DFT results

| formula | space group | case | theory | remark | result |
|---|---|---|---|---|---|
| Si0.5Ge0.5(100) with every Si–Ge dimer saturated by OH (on Si) and H (on Ge), adjacent dimers in a row oppositely oriented | - | surface Si atom (bonded to O, Si and Ge, and to O of the adsorbate; 1.4 Å below the adsorbate-free surface's top heavy atom) beside reacted acetic acid (inserted into a surface Ge-Si bond), θ = 0.82 nm⁻² | r²SCAN on r²SCAN+rVV10 geometries | one random arrangement of the alloy; other products may be lower | Bader charge of Si (ground state) 1.74 e; Bader charge of Si (with the core hole, counting its charge) 1.11 e |
| low-density amorphous InGaZnO4 (5.24 g/cm³) | - | Zn atom (bonded to 3 O; to 4 O without the defect; 2.53 Å from the defect) at an O vacancy holding one H (charge -1; as H on metal; the missing O was bonded to 1 In and 2 Zn; nearest metals In at 1.7 Å, Zn at 1.8 Å, Zn at 1.9 Å, Zn at 2.5 Å and Zn at 3.2 Å) | LAK on r²SCAN geometries | such values missed their lab check; a learned potential made the glass; metals trap two of the electrons, and in HSE06 such forms are almost never as stable as charge +1 | quadrupole coupling C_Q of ⁶⁷Zn 50.8 MHz |
| Ti/C co-substituted wurtzite Al0.75Sc0.25N (8.33% of cation sites Ti, 8.33% of anion sites C) | - | 0 GPa, Al32Sc12Ti4C4N44 quasirandom supercell, single configuration | r²SCAN+rVV10 | - | mean Born effective charge of Al (perpendicular to c) 2.65 e; mean Born effective charge of Al (along c) 2.79 e; mean Born effective charge of Ti (perpendicular to c) 3.18 e; mean Born effective charge of Ti (along c) 3.64 e; mean Born effective charge of Sc (perpendicular to c) 3.10 e; mean Born effective charge of Sc (along c) 3.43 e |
| a-SiO2 (4.1 OH/nm²) | - | (cyclopentadienyl)trimethoxohafnium adsorbed on a full inhibitor layer of bis(dimethylamino)dimethylsilane (bound by SiMe2(NMe2)2 + H* → SiC4H12N* + C2H7N; 2.1 per nm²), less one molecule per cell,, 1.45 nm² supercell | HSE06-D3(BJ)//r²SCAN+rVV10 | not checked against measurements; one patch of a glass that a learned potential made; the reference layer relaxed to a lower form; the slab has a lower form | molecular adsorption energy (negative if bound) -0.95 eV |
| hydroxylated (001) surface of anatase TiO2 with 4.7 terminal OH groups per nm² | - | F atom (in F5Mo; bonded to Mo; one of 3 alike) of reacted MoF6 (split into F5MoO (with O from the slab, on Ti) and F (on Ti)), θ = 0.78 nm⁻² | PBEsol ΔSCF on r²SCAN+rVV10 geometries | not checked against measurements; the real surface's full reconstruction is left out; other products may be lower; less sure, as electrons probably drifted into a level that the hole pulls down | core-level F 1s binding-energy shift (relative to F bonded to Mo in gaseous MoF6) -1.71 eV |
| HfZrO4 | P21 | Cr on Hf's site, an ordered alloy | r²SCAN with HSE06 band edges | less sure for a partly filled d or f shell; the host's gap may be too narrow; this method missed its lab check | transition level above valence band (+2/+1) 0.88 eV; transition level below conduction band (+2/+1) 4.83 eV; transition level above valence band (+1/0) 1.47 eV; transition level below conduction band (+1/0) 4.24 eV; transition level above valence band (0/-1) 2.01 eV; transition level below conduction band (0/-1) 3.69 eV |
| Pt5SnP | P4/mmm | geometry optimized at the r²SCAN level | PBEsol + Boltzmann transport with a constant mean free path | the same calculation in r2SCAN missed its lab check; the lattice has imaginary phonons at 295 K in one or more functionals; a component's sign depends on the scattering that is assumed | ordinary weak-field Hall coefficient at 295 K (negative if electron-like) (field along a) -1.88 ×10⁻¹⁰ m³/C; ordinary weak-field Hall coefficient at 295 K (negative if electron-like) (field along c) -4.27 ×10⁻¹⁰ m³/C; ordinary weak-field Hall coefficient at 295 K (negative if electron-like) (averaged over directions) -2.67 ×10⁻¹⁰ m³/C |
| ClF3 on clean α-Al2O3(0001) | - | molecular adsorbate, areal density 0.73 nm⁻² | HSE06-D3//r²SCAN+rVV10 | not checked against measurements; at best metastable, as a reacted form is lower in r2SCAN+rVV10 | adsorption energy (negative if bound) -1.11 eV |
| substitutional Ge at the Ni site 0.7 Å below the Si-terminated NiSi2(111) surface | - | optimized geometry has Ge off its nominal site | rev-vdW-DF2 | this method missed its lab check on pure metals | substitution energy (Ge taken from solid Ge, Ni returned to ferromagnetic solid Ni) 1.72 eV; segregation energy (from the like site 3.8 Å deep, negative if this site is favored) -2.01 eV |
| gaseous nitrogen trifluoride (NF3) | - | N atom (bonded to 3 F), isolated molecule | r²SCAN ΔSCF on r²SCAN+rVV10 geometries | - | core-level N 1s binding energy (from the vacuum level, calibrated to one measured line) 414.21 eV; core-level N 1s binding-energy shift (relative to N bonded to 3 H in gaseous NH3) 8.69 eV; initial-state part of the N 1s shift (relative to N bonded to 3 H in gaseous NH3) 8.69 eV; final-state (screening) part of the N 1s shift (relative to N bonded to 3 H in gaseous NH3) 0.00 eV |
| NaCl-type MgO with 5 Be substituted for Mg per 16 formula units | - | most stable arrangement identified, cell fully relaxed at 0 GPa | HSE06 on r²SCAN+rVV10 geometries | not checked against measurements; the rock-salt cell is probably only metastable | energy relative to 0.687 rock-salt MgO + 0.313 wurtzite BeO 316.2 meV per formula unit |
| transition state of the gas-phase oxidative addition Ru(dmbd)(CO)2 + H2O → RuH(dmbd)(OH)(CO)2 | - | singlet path; dmbd: 2,3-dimethylbutadiene | ωB97X-D3(BJ) | - | magnitude of the imaginary frequency 1076 cm-1; total Hirshfeld charge on the first reactant's atoms 0.22 e |